formation of MoCl6 from MoCl4 and Cl2 by gas-phase oxidative addition by ωB97X-D3(BJ) => product-state d_Cl–Cl of the scissile bond after cleavage 3.20 Å, Mayer bond order of the broken Cl–Cl bond in the product 0.00, Mo-Cl distance in the product (new bond) 2.26 Å, Mayer bond order of the product's new molybdenum–chlorine bond 1.18, Hirshfeld (stockholder) charge of molybdenum in the product 0.73 e